Calculated properties

We ran DFT-HSE06 on vanadium-site chromium (9-fold site) in V₃Al in P4/mmm (substituted fraction x = 1/24) and found that its density of states N(E) averaged over approximately EF ± 0.4 eV is 0.553 states/eV per atom.
When K₂VBr₆ in C2/m is calculated with DFT-HSE06, the average volume per atom is 32.2 Å³ per atom.
We ran DFT-PBEsol on the (110) surface of Ti3Cu2Ga in P4/mmm (5.9 Å film) and found that its surface formation energy is 1.90 J m⁻².
When neutral lead on the tellurium site in Pb₃SnSe₃Te in P4mm (pure-element reservoirs, 32-atom supercell) is calculated with r2SCAN+rVV10+SOC (remark: doubtful: it includes the strain energy of another functional's geometry), the E_f is 1.53 eV.
We ran DFT-r2SCAN on oxygen-site nitrogen in PuO₂ in Fm3̄m (substituted fraction x = 1/16) (remark: doubtful: it includes the strain energy of another functional's geometry) and found that its substitution energy is 2.55 eV.
When Al substituting for Mn in Ca3Mn2O7 in Cmc21 (12.5% Al) is calculated with DFT-r2SCAN (remark: not the ground state), the unit-cell parameter a is 19.29 Å, the unit cell dimension b is 5.240 Å, the lattice parameter c is 5.238 Å, the doped-site bond distance d_avg, averaged over the 6 nearest neighbours is 1.892 Å and the relative change in mean atomic volume is -0.346 %.
When a neutral Fe-on-Al antisite in FeAlF6 in R-3 (32-atom cell, from the pure elements) is calculated with DFT-r2SCAN, the E_f is 5.34 eV.
When a neutral Sn interstitial in SnSi3 in C2/m (32-atom cell, Si-rich) is calculated with DFT-r2SCAN, the E_f is 1.99 eV.
When the (1 1 0) ScHfIr₂ surface in P4/mmm (slab thickness = 6.6 Å) is calculated with TM (remark: doubtful: it includes the strain energy of another functional's geometry), the surface formation energy is 2.28 J m⁻².
We ran optB88-vdW on As substituting for Si (site 3 of 5) in W3Mo2Si10 in I4/mmm (10% As) and found that its density of states N(E) averaged over approximately EF ± 0.4 eV is 0.202 states/eV per atom.
We ran DFT-HSE06 on S substituting for O (site 2 of 6) in Ca4LaB3O10 in Cm (3.33% S) and found that its unit-cell parameter a is 8.329 Å, its unit cell dimension b is 15.94 Å, its lattice parameter c is 3.668 Å, its average distance from the dopant site to its nearest neighbor is 1.825 Å and its relative change in mean atomic volume is 2.475 %.
We ran DFT-r2SCAN on a neutral oxygen self-interstitial in Sr₂Fe₂OS₂F₂ in I4/mmm (36-atom simulation cell) and found that its density of states N(E) averaged over approximately EF ± 0.4 eV is 0.265 states/eV per atom, its spin polarization P close to the Fermi level is -40.66 % and its largest atomic spin magnetic moment is 3.601 μ_B.
We ran r2SCAN+D3(BJ)-ATM on a neutral missing molybdenum atom (next to 6 C) in NbMo₃C₂N₂ in P6̄m2 (pure-element reservoirs, 32-atom supercell) and found that its E_f is 6.18 eV.
When germanium-site rhodium in chalcopyrite-type ZnGeP₂ (substituted fraction x = 1/10) is calculated with PBEsol+SOC (remark: doubtful: the moment doesn't fit the electron count, so bands are partly filled on this k-mesh), the net μ_spin per cell is 0.550 μ_B, the largest atomic spin magnetic moment is 0.168 μ_B and the highest atom-resolved orbital moment mL in absolute value is 0.012 μ_B.
We ran DFT-HSE06 on the (100) surface of ZnTa2O6 in Imm2 (8.4 Å film) and found that its surface formation energy is 1.06 J m⁻².
We ran DFT-r2SCAN on a neutral La-on-In antisite (8-fold site) in La3Zn8In3 in C2/m (28-atom cell) and found that its average outward breathing displacement of the defect's nearest neighbours is 0.105 Å and its largest host-atom relaxation distance is 0.235 Å.